crystal & space group & theory & remark & energy of mixing from HfTi2GeO8 and HfTi2SiO8 in the Cmmm structure [meV/atom] \\
\hline
orthorhombic Ti$_{4}$Hf$_{2}$SiGeO$_{16}$ & Immm, orthorhombic & LAK & doubtful: it includes the strain energy of another functional's geometry & 2.143 \\